MgBeSi2P4 (I-4, tetragonal) was studied in DFT (r2SCAN), where its single-crystal elastic constant C16 equals -0.2 GPa.